Simulation summary

Compound & Space group & Case & Method & Result & measured \\
\hline
scandium iridium telluride Sc$_{2}$IrTe$_{6}$ & #164 & - & r2SCAN+rVV10 & shear modulus 12 GPa; Young's modulus 32 GPa & - \\
hafnium tantalum nitride Hf$_{9}$Ta$_{7}$N$_{24}$ & #3 & - & DFT (r2SCAN) & cell volume per atom 12 A^3/atom & - \\
CaMo3Se4 & P-1 & - & DFT (r2SCAN) & cell volume per atom 23 A^3/atom & - \\
Ca$_{3}$GeI$_{2}$(010) & #12 & - & the study of adsorption in HSE06 (starting from r2SCAN+rVV10's structures) & energy of adsorption of CO from the Heyd–Scuseria–Ernzerhof (HSE06) functional -1.78 eV & - \\
hexagonal TiZnO$_{3}$ & - & start: r²SCAN & G₀W₀@r2SCAN & minimum direct G0W0 band gap (r2SCAN starting point) 5.14 eV; energy of the minimum direct gap above E$_{g}$ in r²SCAN-based G₀W₀ 0.02 eV & band gap = 3.06 eV \\
manganese iron silicide Mn$_{3}$Fe$_{3}$Si$_{2}$ & #160 & - & DFT (r2SCAN) & formation energy per atom -0.2 eV atom⁻¹ & - \\
Hf3Ge2As4 & Pnma & (120) surface & r2SCAN+rVV10 & vacuum work function 4.5 eV & - \\
Al$_{7}$RbO$_{2}$N$_{6}$ & #62 & - & hybrid DFT (HSE06) & computed VBM–CBM gap 4.8 eV & - \\